Calculated properties

Lu6MoO12 (R-3), on the lattice of Sc6MoO12; PET-OMAD-S (machine-learned potential); C44: 58.27 GPa; Hill-averaged Poisson ratio: 0.359; v$_{L}$ (polycrystal): 5.285 km/s; aggregate shear-wave velocity V$_{S}$: 2.477 km/s; θ$_{D}$^el: 371.6 K
tetragonal Zr$_{4}$CoNi (I422); mBEEF; N(E) within ~0.2 eV of E$_{F}$: 1.114 states/eV per atom
W2Ni (I4/mcm); r2SCAN meta-GGA; atomic volume: 14 Å³ per atom
Cs2HgS2 (C2/m); mTASK; theoretical energy gap: 3.9 eV